DFT results

With PET-OMat-S+D3(BJ) (machine-learned potential), we obtain for Y2In2SeS5 (space group Cm, #8) a ΔEf of -1.36 eV atom⁻¹. With r2SCAN+D3(BJ), we obtain for KAg3F6 (space group Cmmm) (remark: doubtful: it includes the strain energy of another functional's geometry) a ΔEf of -1.64 eV atom⁻¹. Calculations on ordered Hf0.5Zr0.5Pd3 (space group P4/mmm, #123) with DFT-HSE06 (remark: doubtful: it includes the strain energy of another functional's geometry) yield a ΔEf of -1.00 eV atom⁻¹. Calculations on AgAlGeS4 (space group C2, #5) with DFT-r2SCAN yield a ΔEf of -0.65 eV atom⁻¹. With MS-PBEl, we obtain for SnCl2F (space group I4/mmm, #139) a ΔEf of -1.31 eV atom⁻¹. Calculations on Au2Ni2TeO6 (space group C2/m, #12) with DFT-PBEsol (remark: not the ground state) yield a ΔEf of -0.59 eV atom⁻¹. Calculations on perovskite YbGaO3 with DFT-PBEsol (remark: doubtful: a missing or small moment may come from starting with too little spin, or none) yield a ΔEf of -2.44 eV atom⁻¹. Calculations on TaCu5 (space group P-62m, #189) with DFT-HSE06 (remark: doubtful: it includes the strain energy of another functional's geometry) yield a ΔEf of 0.15 eV atom⁻¹. With r2SCAN+D3(BJ)-ATM+SOC, we obtain for Li3MgPd4Zn4 (space group Cm, #8) a ΔEf of -0.49 eV atom⁻¹. With LAK, we obtain for Pb3Cd2S5 (space group R-3m, #166) (remark: doubtful: it includes the strain energy of another functional's geometry) a ΔEf of -0.75 eV atom⁻¹. Calculations on Ta2PdNiSi4 (space group Pm, #6) with DFT-HSE06 (remark: doubtful: it includes the strain energy of another functional's geometry) yield a ΔEf of -0.39 eV atom⁻¹. Calculations on CuSbSn (space group R-3m, #166) with PET-OMat-S (machine-learned potential) (remark: doubtful: it relaxed to a cell whose proportions differ from the given one's by over 8%) yield a ΔEf of 0.06 eV atom⁻¹.